formula & space group & functional & remark & optical birefringence (extraordinary minus ordinary) \\
\hline
MgBa2S2Cl2 & I4/mmm & DFT (PBEsol) & doubtful: two programs disagree under PBEsol & -0.064 \\